| crystal | system | functional | remark | result |
|---|---|---|---|---|
| gas-phase reaction MoH2Cp2 + cyclo[NHSiH2NHSiH2] → MoH(cyclo[NSiH2NHSiH2])Cp2 + H2 | second reactant: a molecular model of a silazane ring of two Si; surface modeled: silicon nitride | transition-state theory with Eckart tunneling on ωB97M-V//ωB97X-D3(BJ) | not checked against measurements; a structure keeps a stray imaginary mode | log10 k_HPL at 100 °C (k in cm³/molecule/s) -48.0; log10 k_HPL at 200 °C (k in cm³/molecule/s) -41.1; log10 k_HPL at 300 °C (k in cm³/molecule/s) -36.5; log10 k_HPL at 400 °C (k in cm³/molecule/s) -33.2 |
| gas-phase reaction of the precursor Rh(hfac)(CO)2 with the co-reactant NH3, giving RhH(hfac)(NH2)(CO)2 by oxidative addition | hfac: hexafluoroacetylacetonate | transition-state theory with Eckart tunneling on r2SCAN-D4//ωB97X-D3(BJ) | the same calculation in ωB97M-V missed its lab check on rates; may be far slower at low pressure | log10 k_HPL at 100 °C (k in cm³/molecule/s) -33.0; log10 k_HPL at 200 °C (k in cm³/molecule/s) -28.8; log10 k_HPL at 300 °C (k in cm³/molecule/s) -26.1; log10 k_HPL at 400 °C (k in cm³/molecule/s) -24.1 |
| reaction of SiH2Cl2 with CH3C(O)OH to form SiHCl2OC(CH3)(O) and H2 in the gas phase | - | transition-state theory with Eckart tunneling on ωB97M-V//ωB97X-D3(BJ) | this method missed its lab check on rates | log10 k_HPL at 100 °C (k in cm³/molecule/s) -25.7; log10 k_HPL at 200 °C (k in cm³/molecule/s) -23.6; log10 k_HPL at 300 °C (k in cm³/molecule/s) -22.1; log10 k_HPL at 400 °C (k in cm³/molecule/s) -21.1 |
| protolysis reaction TiF4(g) + CH3C(O)OH(g) → Ti(CH3C(O)O)F3(g) + HF(g) | - | transition-state theory with Eckart tunneling on PW6B95-D3(BJ)//ωB97X-D3(BJ) | the same calculation in ωB97M-V missed its lab check on rates | log10 k_HPL at 100 °C (k in cm³/molecule/s) -17.3; log10 k_HPL at 200 °C (k in cm³/molecule/s) -16.6; log10 k_HPL at 300 °C (k in cm³/molecule/s) -16.2; log10 k_HPL at 400 °C (k in cm³/molecule/s) -15.8 |
| the gas-phase abstraction Ru(C6H6)(chd) + Br → Ru(cyclo[CH2CHCHCHCHCH])(C6H6) + HBr | chd: 1,3-cyclohexadiene | transition-state theory with Eckart tunneling on ωB97M-V//ωB97X-D3(BJ) | not checked against measurements; overstated, as the saddle lies below the reactants; the pair may be trapped as a complex | log10 k_HPL at 100 °C (k in cm³/molecule/s) -10.5; log10 k_HPL at 200 °C (k in cm³/molecule/s) -11.0; log10 k_HPL at 300 °C (k in cm³/molecule/s) -11.2; log10 k_HPL at 400 °C (k in cm³/molecule/s) -11.4 |
| gas-phase ligand-exchange reaction NbBr5 + SiH(CH3)3 → NbHBr4 + SiBr(CH3)3 | - | transition-state theory with Eckart tunneling on r2SCAN-D4//ωB97X-D3(BJ) | not checked against measurements | log10 k_HPL at 100 °C (k in cm³/molecule/s) -21.8; log10 k_HPL at 200 °C (k in cm³/molecule/s) -20.4; log10 k_HPL at 300 °C (k in cm³/molecule/s) -19.5; log10 k_HPL at 400 °C (k in cm³/molecule/s) -18.8 |
| reaction of TaCl4I with HI to form TaCl3I2 and HCl in the gas phase | - | transition-state theory with Eckart tunneling on PBE0-D3(BJ)//ωB97X-D3(BJ) | the same calculation in ωB97M-V missed its lab check on rates | log10 k_HPL at 100 °C (k in cm³/molecule/s) -16.2; log10 k_HPL at 200 °C (k in cm³/molecule/s) -15.7; log10 k_HPL at 300 °C (k in cm³/molecule/s) -15.3; log10 k_HPL at 400 °C (k in cm³/molecule/s) -15.0 |
| gas-phase ligand-exchange reaction WBr5 + SiH(CH3)3 → WHBr4 + SiBr(CH3)3 | - | transition-state theory with Eckart tunneling on PBE0-D3(BJ)//ωB97X-D3(BJ) | not checked against measurements; strong spin-orbit coupling is left out | log10 k_HPL at 100 °C (k in cm³/molecule/s) -17.4; log10 k_HPL at 200 °C (k in cm³/molecule/s) -17.1; log10 k_HPL at 300 °C (k in cm³/molecule/s) -16.8; log10 k_HPL at 400 °C (k in cm³/molecule/s) -16.6 |
| reaction of Al(C2H5)2Cl with HCl to form Al(C2H5)Cl2 and C2H6 in the gas phase | - | transition-state theory with Eckart tunneling on PW6B95-D3(BJ)//ωB97X-D3(BJ) | the same calculation in ωB97M-V missed its lab check on rates | log10 k_HPL at 100 °C (k in cm³/molecule/s) -13.6; log10 k_HPL at 200 °C (k in cm³/molecule/s) -13.5; log10 k_HPL at 300 °C (k in cm³/molecule/s) -13.4; log10 k_HPL at 400 °C (k in cm³/molecule/s) -13.3 |
| O-atom transfer Pt(PF3)3(g) + N2O(g) → PtO(PF3)3(g) + N2(g) | - | transition-state theory with Eckart tunneling on PBE0-D3(BJ)//ωB97X-D3(BJ) | the same calculation in ωB97M-V missed its lab check on rates; needs a change of spin, so may be far slower; a path in another spin may be far faster; strong spin-orbit coupling is left out; a far lower saddle may exist | log₁₀ k∞ at 100 °C (triplet PES, k∞ in cm³ molec⁻¹ s⁻¹) -48.9; log₁₀ k∞ at 200 °C (triplet PES, k∞ in cm³ molec⁻¹ s⁻¹) -41.3; log₁₀ k∞ at 300 °C (triplet PES, k∞ in cm³ molec⁻¹ s⁻¹) -36.3; log₁₀ k∞ at 400 °C (triplet PES, k∞ in cm³ molec⁻¹ s⁻¹) -32.7 |
| gas-phase ligand-exchange reaction HfI4 + BCl3 → HfClI3 + BCl2I | - | transition-state theory with Eckart tunneling on PW6B95-D3(BJ)//ωB97X-D3(BJ) | not checked against measurements | log10 k_HPL at 100 °C (k in cm³/molecule/s) -17.7; log10 k_HPL at 200 °C (k in cm³/molecule/s) -17.0; log10 k_HPL at 300 °C (k in cm³/molecule/s) -16.5; log10 k_HPL at 400 °C (k in cm³/molecule/s) -16.1 |
| the gas-phase ligand exchange Pt(CH3)2(cod) + SiH(CH3)3 → PtH(CH3)(cod) + Si(CH3)4 | cod: 1,5-cyclooctadiene | transition-state theory with Eckart tunneling on ωB97M-V//ωB97X-D3(BJ) | not checked against measurements; part of the path wasn't followed, so the barrier may be higher | log10 k_HPL at 100 °C (k in cm³/molecule/s) -27.0; log10 k_HPL at 200 °C (k in cm³/molecule/s) -24.7; log10 k_HPL at 300 °C (k in cm³/molecule/s) -23.2; log10 k_HPL at 400 °C (k in cm³/molecule/s) -22.2 |
| homogeneous gas reaction in which Ir(CH2CHCH2)(CO)2 oxidatively adds HI to afford IrH(CH2CHCH2)I(CO)2 | - | transition-state theory with Eckart tunneling on r2SCAN-D4//ωB97X-D3(BJ) | the same calculation in ωB97M-V missed its lab check on rates; overstated, as the saddle lies below the reactants; may be far slower at low pressure | log10 k_HPL at 100 °C (k in cm³/molecule/s) -9.9; log10 k_HPL at 200 °C (k in cm³/molecule/s) -10.6; log10 k_HPL at 300 °C (k in cm³/molecule/s) -11.1; log10 k_HPL at 400 °C (k in cm³/molecule/s) -11.4 |
| reaction of In(CH3O)(CH3)2 with CH3OH to form In(CH3O)2(CH3) and CH4 in the gas phase | - | transition-state theory with Eckart tunneling on ωB97M-V//ωB97X-D3(BJ) | this method missed its lab check on rates | log10 k_HPL at 100 °C (k in cm³/molecule/s) -21.9; log10 k_HPL at 200 °C (k in cm³/molecule/s) -20.4; log10 k_HPL at 300 °C (k in cm³/molecule/s) -19.4; log10 k_HPL at 400 °C (k in cm³/molecule/s) -18.6 |
| gas-phase ligand-exchange reaction MoHCl3 + SiH4 → MoH2Cl2 + SiH3Cl | - | transition-state theory with Eckart tunneling on PBE0-D3(BJ)//ωB97X-D3(BJ) | not checked against measurements | log10 k_HPL at 100 °C (k in cm³/molecule/s) -24.4; log10 k_HPL at 200 °C (k in cm³/molecule/s) -22.0; log10 k_HPL at 300 °C (k in cm³/molecule/s) -20.4; log10 k_HPL at 400 °C (k in cm³/molecule/s) -19.2 |
| gas-phase ligand-exchange reaction SnH2(CH3)2 + SiH4 → SnH3(CH3) + SiH3CH3 | - | transition-state theory with Eckart tunneling on r2SCAN-D4//ωB97X-D3(BJ) | not checked against measurements | log10 k_HPL at 100 °C (k in cm³/molecule/s) -48.9; log10 k_HPL at 200 °C (k in cm³/molecule/s) -41.4; log10 k_HPL at 300 °C (k in cm³/molecule/s) -36.4; log10 k_HPL at 400 °C (k in cm³/molecule/s) -32.9 |
| gas-phase reaction V(N(CH3)2)4 + AlH3 → VH(N(CH3)2)3 + AlH2(N(CH3)2) | - | transition-state theory with Eckart tunneling on r2SCAN-D4//ωB97X-D3(BJ) | not checked against measurements; overstated, as the saddle lies below the reactants; the pair may be trapped as a complex | log10 k_HPL at 100 °C (k in cm³/molecule/s) -11.1; log10 k_HPL at 200 °C (k in cm³/molecule/s) -11.4; log10 k_HPL at 300 °C (k in cm³/molecule/s) -11.6; log10 k_HPL at 400 °C (k in cm³/molecule/s) -11.7 |
| the gas-phase oxidative addition Ir(C2H4)(acac) + CH3CH2I → Ir(C2H4)(C2H5)(acac)I | acac: acetylacetonate | transition-state theory with Eckart tunneling on PBE0-D3(BJ)//ωB97X-D3(BJ) | the same calculation in ωB97M-V missed its lab check on rates; overstated, as the saddle lies below the reactants; may be far slower at low pressure; backside and radical paths weren't searched | log10 k_HPL at 100 °C (k in cm³/molecule/s) -9.7; log10 k_HPL at 200 °C (k in cm³/molecule/s) -10.3; log10 k_HPL at 300 °C (k in cm³/molecule/s) -11.2; log10 k_HPL at 400 °C (k in cm³/molecule/s) -11.8 |
| the gas-phase protolysis Rh(EtCp)(CO)2 + HCOOH → Rh(HCOO)(CO)2 + EtCpH | EtCpH: 1-ethylcyclopentadiene | transition-state theory with Eckart tunneling on r2SCAN-D4//ωB97X-D3(BJ) | the same calculation in ωB97M-V missed its lab check on rates; part of the path wasn't followed, so the barrier may be higher | log10 k_HPL at 100 °C (k in cm³/molecule/s) -24.6; log10 k_HPL at 200 °C (k in cm³/molecule/s) -22.6; log10 k_HPL at 300 °C (k in cm³/molecule/s) -21.3; log10 k_HPL at 400 °C (k in cm³/molecule/s) -20.3 |
| gas-phase abstraction from Hf(CH3O)4 by atomic oxygen to form Hf(CH3O)3(HCHO) and OH | - | transition-state theory with Eckart tunneling on PW6B95-D3(BJ)//ωB97X-D3(BJ) | not checked against measurements; overstated, as the saddle lies below the reactants | log10 k_HPL at 100 °C (k in cm³/molecule/s) -9.3; log10 k_HPL at 200 °C (k in cm³/molecule/s) -9.3; log10 k_HPL at 300 °C (k in cm³/molecule/s) -9.5; log10 k_HPL at 400 °C (k in cm³/molecule/s) -9.6 |
| reaction of gaseous SiH(N(CH3)2)3 with Zn(C2H5)2 to give Si(CH2CH3)(N(CH3)2)3 and ZnH(C2H5) | - | transition-state theory with Eckart tunneling on PW6B95-D3(BJ)//ωB97X-D3(BJ) | not checked against measurements | log10 k_HPL at 100 °C (k in cm³/molecule/s) -30.2; log10 k_HPL at 200 °C (k in cm³/molecule/s) -27.4; log10 k_HPL at 300 °C (k in cm³/molecule/s) -25.6; log10 k_HPL at 400 °C (k in cm³/molecule/s) -24.3 |
| gas-phase reaction Al(CH3CH(CH3)O)(CH3)2 + Si(NH2)(OSiH3)3 → Al(CH3CH(CH3)O)(CH3)(NH2) + Si(CH3)(OSiH3)3 | second reactant: a molecular model of an amino group on oxide; surface modeled: silicon oxynitride | transition-state theory with Eckart tunneling on PW6B95-D3(BJ)//ωB97X-D3(BJ) | not checked against measurements | log10 k_HPL at 100 °C (k in cm³/molecule/s) -21.9; log10 k_HPL at 200 °C (k in cm³/molecule/s) -21.4; log10 k_HPL at 300 °C (k in cm³/molecule/s) -21.0; log10 k_HPL at 400 °C (k in cm³/molecule/s) -20.6 |
| protolysis reaction Al(CH3)2Cl(g) + CH3C(O)OH(g) → Al(CH3C(O)O)(CH3)Cl(g) + CH4(g) | - | transition-state theory with Eckart tunneling on PW6B95-D3(BJ)//ωB97X-D3(BJ) | the same calculation in ωB97M-V missed its lab check on rates; in ωB97M-V at 300 °C it's limited by collisions, so only an upper bound; overstated, as the saddle lies below the reactants | log10 k_HPL at 100 °C (k in cm³/molecule/s) -9.4; log10 k_HPL at 200 °C (k in cm³/molecule/s) -9.4; log10 k_HPL at 300 °C (k in cm³/molecule/s) -9.4; log10 k_HPL at 400 °C (k in cm³/molecule/s) -9.7 |
| protolysis reaction ZrCl4(g) + CH3C(O)OH(g) → Zr(CH3C(O)O)Cl3(g) + HCl(g) | - | transition-state theory with Eckart tunneling on CCSD(T)//ωB97X-D3(BJ) | the same calculation in ωB97M-V missed its lab check on rates; its basis overbinds saddles with such heavy atoms, so the barrier is probably too low | log10 k_HPL at 100 °C (k in cm³/molecule/s) -14.6; log10 k_HPL at 200 °C (k in cm³/molecule/s) -14.5; log10 k_HPL at 300 °C (k in cm³/molecule/s) -14.5; log10 k_HPL at 400 °C (k in cm³/molecule/s) -14.4 |